Simulation summary

Q: What does DFT-LDA give for the double perovskite WCuSr2O6(100) surface (8.0-Å-thick slab) (remark: doubtful: it includes the strain energy of another functional's geometry)?
A: The surface energy is 1.36 J/m².

Q: What does r2SCAN meta-GGA give for the orthorhombic TiGdO3(001) surface (space group #62) (5.3-Å-thick slab) (remark: doubtful: it includes the strain energy of another functional's geometry)?
A: The surface energy is 1.43 J/m².

Task: estimate the HSEsol result for the tetragonal CuTi2H2(100) surface (space group #139) (9.3-Å-thick slab) (remark: doubtful: it includes the strain energy of another functional's geometry).
Answer: surface energy 2.04 J/m²

Task: estimate the r2SCAN+D3(BJ)-ATM result for the rhombohedral InCu2Ag2(10-11) surface (space group #166) (5.0-Å-thick slab) (remark: doubtful: it includes the strain energy of another functional's geometry).
Answer: surface energy 0.89 J/m²

Task: estimate the r2SCAN meta-GGA result for the rhombohedral ZnCu2Mg4(0001) surface (space group #166) (21.1-Å-thick slab).
Answer: surface energy 0.89 J/m²

Task: estimate the WC result for the monoclinic AlGaS2Se(010) surface (space group #8) (11.2-Å-thick slab) (remark: doubtful: it includes the strain energy of another functional's geometry).
Answer: surface energy 0.43 J/m²

Q: What does DFT-LDA give for the (100) surface of GaAl4PAs4 (space group Imm2) (6.0 Å film) (remark: doubtful: it includes the strain energy of another functional's geometry)?
A: The surface energy is 1.00 J/m².

Q: What does DFT (PBEsol) give for the monoclinic Au6RhZr2(010) surface (space group #12) (3.8-Å-thick slab)?
A: The surface energy is 1.61 J/m².

Task: estimate the HSE06 hybrid DFT result for the orthorhombic Cu3Ni(001) surface (space group #59) (4.3-Å-thick slab) (remark: doubtful: it includes the strain energy of another functional's geometry).
Answer: surface energy 1.46 J/m²

Q: What does HISS give for the orthorhombic Au3Pd2La3(010) surface (space group #63) (10.5-Å-thick slab) (remark: doubtful: it includes the strain energy of another functional's geometry)?
A: The surface energy is 0.92 J/m².

Task: estimate the HSE06 hybrid DFT result for the monoclinic MnCuSrTe3(010) surface (space group #11) (6.2-Å-thick slab) (remark: doubtful: it includes the strain energy of another functional's geometry).
Answer: surface energy 0.37 J/m²

Task: estimate the DFT (PBEsol) result for the (100) surface of Hf2RuGe2 (space group P4/mbm) (9.6 Å film).
Answer: surface energy 2.13 J/m²

Task: estimate the r2SCAN meta-GGA result for the monoclinic NbAs2(100) surface (space group #12) (4.1-Å-thick slab).
Answer: surface energy 1.08 J/m²

Task: estimate the DFT (PBEsol) result for the monoclinic ordered Sn0.2Ge0.8Te(010) surface (space group #8) (8.4-Å-thick slab).
Answer: surface energy 0.33 J/m²

Q: What does MS-PBEl give for the hexagonal Al2Ag3Au3(10-10) surface (space group #189) (6.3-Å-thick slab) (remark: doubtful: it includes the strain energy of another functional's geometry)?
A: The surface energy is 1.12 J/m².

Q: What does r2SCAN meta-GGA give for the tetragonal InZnAu4Sr(100) surface (space group #119) (3.5-Å-thick slab)?
A: The surface energy is 0.96 J/m².